Relaxed structures from a DFT study of Cp adsorbed on Si/Ti-terminated Ti5Si3(0001)

They can include metastable forms and reference structures, such as a clean host or a free molecule. Learned potentials proposed many of the starting structures, and made any amorphous part.

A slab (C5H5Si36Ti54, net moment 1.6 μB), relaxed in rev-vdW-DF2 with the first 48 atoms held:
100
Lattice="12.894 0 0 -6.447 11.1665 0 0 0 25" pbc="T T F"
Si 6.447 0.807 6
Si 2.525 1.458 6
Si 10.369 1.458 6
Ti 0 1.858 6
Ti 4.838 2.793 6
Ti 8.056 2.793 6
Si 0 4.529 6
Si 3.922 5.18 6
Si 8.972 5.18 6
Ti 6.447 5.58 6
Ti -1.609 6.515 6
Ti 1.609 6.515 6
Si 6.447 8.251 6
Si -2.525 8.902 6
Si 2.525 8.902 6
Ti 0 9.303 6
Ti -4.838 10.237 6
Ti 4.838 10.237 6
Ti 4.298 0 7.276
Ti 8.596 0 7.276
Ti -2.149 3.722 7.276
Ti 2.149 3.722 7.276
Ti -4.298 7.444 7.276
Ti 4.298 7.444 7.276
Ti 1.609 0.929 8.552
Ti 11.285 0.929 8.552
Ti 6.447 1.864 8.552
Si 3.922 2.264 8.552
Si 8.972 2.264 8.552
Si 0 2.915 8.552
Ti 4.838 4.651 8.552
Ti 8.056 4.651 8.552
Ti 0 5.586 8.552
Si -2.525 5.987 8.552
Si 2.525 5.987 8.552
Si 6.447 6.637 8.552
Ti -1.609 8.373 8.552
Ti 1.609 8.373 8.552
Ti 6.447 9.308 8.552
Si -3.922 9.709 8.552
Si 3.922 9.709 8.552
Si 0 10.36 8.552
Ti 4.298 0 9.829
Ti 8.596 0 9.829
Ti -2.149 3.722 9.829
Ti 2.149 3.722 9.829
Ti -4.298 7.444 9.829
Ti 4.298 7.444 9.829
Ti -1.575 6.535 11.034
Ti 1.575 6.54 11.031
Ti 0.003 9.26 11.032
Si 6.445 0.753 11.124
Si 2.546 1.471 11.079
Si 10.346 1.466 11.071
Ti -0.002 1.82 11.08
Ti 4.867 2.81 11.09
Ti 8.031 2.798 11.085
Si -0.001 4.493 11.142
Si 3.874 5.205 11.124
Si 9.014 5.204 11.125
Ti 6.439 5.556 11.087
Si 6.442 8.228 11.071
Si -2.558 8.92 11.143
Si 2.554 8.919 11.109
Ti -4.873 10.255 11.079
Ti 4.864 10.253 11.082
Ti 4.25 0.021 12.535
Ti 8.641 0.01 12.53
Ti 2.142 3.67 12.535
Ti 10.74 3.653 12.527
Ti 4.33 7.477 12.531
Ti 8.532 7.473 12.527
Ti 7.997 4.617 13.444
Ti 1.622 0.936 13.474
Ti 11.266 0.93 13.464
Ti 6.44 1.872 13.481
Ti 4.84 4.642 13.482
Si -2.598 5.945 13.485
Si 2.551 5.97 13.515
Ti 1.518 8.32 13.479
Ti 6.438 9.29 13.464
Si -0.001 10.391 13.515
Ti -0.008 5.639 13.591
Ti -1.568 8.341 13.59
Si 3.953 2.283 13.715
Si 8.926 2.274 13.719
Si -0.004 2.882 13.677
Si 6.432 6.592 13.721
Si -3.953 9.721 13.674
Si 3.933 9.715 13.691
C 0.17 7.542 15.406
H 1.113 8.086 15.642
C 0.06 6.127 15.793
C -1.109 8.156 15.793
H 0.895 5.455 15.997
C -1.297 5.862 16.022
C -2.019 7.115 16.022
H -1.273 9.215 15.996
H -1.725 4.896 16.287
H -3.069 7.229 16.286

A slab (C5H5Si36Ti54, net moment 1.8 μB), relaxed in rev-vdW-DF2 with the first 48 atoms held:
100
Lattice="12.894 0 0 -6.447 11.1665 0 0 0 25" pbc="T T F"
Si 6.447 0.807 6
Si 2.525 1.458 6
Si 10.369 1.458 6
Ti 0 1.858 6
Ti 4.838 2.793 6
Ti 8.056 2.793 6
Si 0 4.529 6
Si 3.922 5.18 6
Si 8.972 5.18 6
Ti 6.447 5.58 6
Ti -1.609 6.515 6
Ti 1.609 6.515 6
Si 6.447 8.251 6
Si -2.525 8.902 6
Si 2.525 8.902 6
Ti 0 9.303 6
Ti -4.838 10.237 6
Ti 4.838 10.237 6
Ti 4.298 0 7.276
Ti 8.596 0 7.276
Ti -2.149 3.722 7.276
Ti 2.149 3.722 7.276
Ti -4.298 7.444 7.276
Ti 4.298 7.444 7.276
Ti 1.609 0.929 8.552
Ti 11.285 0.929 8.552
Ti 6.447 1.864 8.552
Si 3.922 2.264 8.552
Si 8.972 2.264 8.552
Si 0 2.915 8.552
Ti 4.838 4.651 8.552
Ti 8.056 4.651 8.552
Ti 0 5.586 8.552
Si -2.525 5.987 8.552
Si 2.525 5.987 8.552
Si 6.447 6.637 8.552
Ti -1.609 8.373 8.552
Ti 1.609 8.373 8.552
Ti 6.447 9.308 8.552
Si -3.922 9.709 8.552
Si 3.922 9.709 8.552
Si 0 10.36 8.552
Ti 4.298 0 9.829
Ti 8.596 0 9.829
Ti -2.149 3.722 9.829
Ti 2.149 3.722 9.829
Ti -4.298 7.444 9.829
Ti 4.298 7.444 9.829
Ti 1.557 6.535 11.032
Ti -0.008 9.248 11.032
Si 6.448 0.743 11.142
Si 2.551 1.473 11.078
Si 10.357 1.481 11.077
Ti 0.007 1.827 11.083
Ti 4.864 2.809 11.07
Ti 8.03 2.802 11.092
Si -0.004 4.494 11.083
Si 3.868 5.214 11.142
Si 9 5.196 11.102
Ti 6.441 5.552 11.093
Ti -1.591 6.526 11.059
Si 6.461 8.229 11.077
Si -2.558 8.917 11.083
Ti -4.863 10.26 11.082
Ti 4.866 10.254 11.087
Si 2.552 8.917 11.208
Ti 8.682 0.055 12.531
Ti -2.132 3.72 12.545
Ti 2.123 3.684 12.531
Ti -4.291 7.458 12.546
Ti 4.389 7.491 12.532
Ti -2.195 11.163 12.532
Ti 0.05 5.633 13.443
Si 2.629 5.968 13.421
Ti -1.544 8.392 13.44
Si 0.036 10.46 13.422
Ti 1.627 0.939 13.467
Ti 11.276 0.946 13.47
Ti 6.45 1.94 13.457
Ti 4.903 4.616 13.458
Ti 8.093 4.672 13.491
Ti 6.457 9.292 13.47
Si -2.469 6.018 13.639
Si 3.95 2.28 13.684
Si 8.952 2.31 13.721
Si 0 2.889 13.704
Si 6.476 6.597 13.721
Si -3.944 9.72 13.703
Si 3.961 9.731 13.691
Ti 1.536 8.331 13.867
C 0.651 6.979 15.543
C -0.081 8.219 15.54
H 0.165 5.986 15.622
H -1.186 8.272 15.616
C 1.992 7.272 15.966
C 0.823 9.253 15.962
H 2.782 6.544 16.128
H 0.566 10.296 16.122
C 2.086 8.663 16.202
H 2.981 9.192 16.522

A slab (C5H5Si36Ti54, net moment 1.8 μB), relaxed in rev-vdW-DF2 with the first 48 atoms held:
100
Lattice="12.894 0 0 -6.447 11.1665 0 0 0 25" pbc="T T F"
Si 6.447 0.807 6
Si 2.525 1.458 6
Si 10.369 1.458 6
Ti 0 1.858 6
Ti 4.838 2.793 6
Ti 8.056 2.793 6
Si 0 4.529 6
Si 3.922 5.18 6
Si 8.972 5.18 6
Ti 6.447 5.58 6
Ti -1.609 6.515 6
Ti 1.609 6.515 6
Si 6.447 8.251 6
Si -2.525 8.902 6
Si 2.525 8.902 6
Ti 0 9.303 6
Ti -4.838 10.237 6
Ti 4.838 10.237 6
Ti 4.298 0 7.276
Ti 8.596 0 7.276
Ti -2.149 3.722 7.276
Ti 2.149 3.722 7.276
Ti -4.298 7.444 7.276
Ti 4.298 7.444 7.276
Ti 1.609 0.929 8.552
Ti 11.285 0.929 8.552
Ti 6.447 1.864 8.552
Si 3.922 2.264 8.552
Si 8.972 2.264 8.552
Si 0 2.915 8.552
Ti 4.838 4.651 8.552
Ti 8.056 4.651 8.552
Ti 0 5.586 8.552
Si -2.525 5.987 8.552
Si 2.525 5.987 8.552
Si 6.447 6.637 8.552
Ti -1.609 8.373 8.552
Ti 1.609 8.373 8.552
Ti 6.447 9.308 8.552
Si -3.922 9.709 8.552
Si 3.922 9.709 8.552
Si 0 10.36 8.552
Ti 4.298 0 9.829
Ti 8.596 0 9.829
Ti -2.149 3.722 9.829
Ti 2.149 3.722 9.829
Ti -4.298 7.444 9.829
Ti 4.298 7.444 9.829
Ti -1.566 6.55 11.032
Ti 1.566 6.55 11.032
Si 6.447 0.774 11.101
Si 2.551 1.456 11.078
Si 10.343 1.457 11.077
Ti 0 1.825 11.087
Ti 4.86 2.812 11.092
Ti 8.035 2.812 11.092
Si 3.866 5.21 11.142
Si 9.028 5.21 11.142
Ti 6.447 5.55 11.07
Si 6.447 8.22 11.078
Si -2.554 8.923 11.083
Si 2.553 8.923 11.082
Ti -0.001 9.28 11.059
Ti -4.869 10.248 11.082
Ti 4.868 10.247 11.083
Si 0 4.498 11.208
Ti 2.153 3.62 12.532
Ti 10.741 3.62 12.531
Ti -4.319 7.486 12.532
Ti 4.319 7.486 12.531
Ti -2.157 11.153 12.546
Ti 2.159 11.152 12.545
Si -2.594 5.906 13.422
Si 2.594 5.906 13.421
Ti -1.594 8.309 13.441
Ti 1.594 8.307 13.443
Ti 1.628 0.929 13.47
Ti 11.266 0.928 13.47
Ti 6.447 1.821 13.491
Ti 4.901 4.612 13.458
Ti 7.993 4.611 13.458
Ti 6.447 9.288 13.467
Si 0.001 10.295 13.639
Si 3.972 2.26 13.721
Si 8.922 2.259 13.72
Si 0 2.87 13.692
Si 6.447 6.606 13.684
Si -3.943 9.722 13.703
Si 3.944 9.722 13.704
Ti 0 5.671 13.866
C -0.707 7.131 15.537
C 0.734 7.113 15.541
H 1.352 8.029 15.62
H -1.3 8.064 15.613
C -1.154 5.833 15.962
C 1.146 5.803 15.966
H -2.187 5.539 16.123
H 2.17 5.48 16.128
C -0.015 5.031 16.203
H -0.03 3.992 16.524

A slab (C5H5Si36Ti54, net moment 1.2 μB), relaxed in rev-vdW-DF2 with the first 48 atoms held:
100
Lattice="12.894 0 0 -6.447 11.1665 0 0 0 25" pbc="T T F"
Si 6.447 0.807 6
Si 2.525 1.458 6
Si 10.369 1.458 6
Ti 0 1.858 6
Ti 4.838 2.793 6
Ti 8.056 2.793 6
Si 0 4.529 6
Si 3.922 5.18 6
Si 8.972 5.18 6
Ti 6.447 5.58 6
Ti -1.609 6.515 6
Ti 1.609 6.515 6
Si 6.447 8.251 6
Si -2.525 8.902 6
Si 2.525 8.902 6
Ti 0 9.303 6
Ti -4.838 10.237 6
Ti 4.838 10.237 6
Ti 4.298 0 7.276
Ti 8.596 0 7.276
Ti -2.149 3.722 7.276
Ti 2.149 3.722 7.276
Ti -4.298 7.444 7.276
Ti 4.298 7.444 7.276
Ti 1.609 0.929 8.552
Ti 11.285 0.929 8.552
Ti 6.447 1.864 8.552
Si 3.922 2.264 8.552
Si 8.972 2.264 8.552
Si 0 2.915 8.552
Ti 4.838 4.651 8.552
Ti 8.056 4.651 8.552
Ti 0 5.586 8.552
Si -2.525 5.987 8.552
Si 2.525 5.987 8.552
Si 6.447 6.637 8.552
Ti -1.609 8.373 8.552
Ti 1.609 8.373 8.552
Ti 6.447 9.308 8.552
Si -3.922 9.709 8.552
Si 3.922 9.709 8.552
Si 0 10.36 8.552
Ti 4.298 0 9.829
Ti 8.596 0 9.829
Ti -2.149 3.722 9.829
Ti 2.149 3.722 9.829
Ti -4.298 7.444 9.829
Ti 4.298 7.444 9.829
Ti -1.577 6.535 11.009
Ti 1.577 6.535 11.009
Ti 0 9.26 11.018
Si 6.447 0.749 11.13
Si 2.543 1.467 11.065
Si 10.351 1.468 11.065
Ti 0 1.824 11.08
Ti 4.862 2.809 11.095
Ti 8.033 2.809 11.094
Si 0 4.497 11.129
Si 3.875 5.21 11.143
Si 9.019 5.21 11.144
Ti 6.447 5.551 11.085
Si 6.447 8.234 11.063
Si -2.558 8.925 11.148
Si 2.558 8.924 11.146
Ti -4.871 10.259 11.074
Ti 4.871 10.258 11.074
Ti 4.243 0.043 12.536
Ti 8.653 0.041 12.535
Ti 2.153 3.645 12.527
Ti 10.743 3.646 12.528
Ti 4.368 7.486 12.538
Ti 8.527 7.484 12.539
Si -2.595 5.941 13.436
Si 2.598 5.941 13.433
Ti 1.615 0.949 13.463
Ti 11.279 0.95 13.463
Ti 6.448 1.886 13.475
Ti 4.872 4.636 13.48
Ti 8.023 4.635 13.48
Ti 0.001 5.771 13.505
Ti 6.448 9.302 13.465
Si 0.001 10.406 13.458
Ti -1.573 8.306 13.629
Ti 1.578 8.307 13.63
Si 3.966 2.291 13.747
Si 8.929 2.291 13.745
Si 0.001 2.915 13.679
Si 6.447 6.592 13.741
Si -3.945 9.73 13.674
Si 3.949 9.731 13.676
C -0.731 6.879 15.526
C 0.743 6.875 15.525
C -1.161 8.243 15.809
C 1.183 8.236 15.811
H -1.298 6.025 15.905
H 1.307 6.017 15.9
C 0.014 9.047 15.907
H -2.143 8.522 16.196
H 2.167 8.507 16.196
H 0.017 10.095 16.204
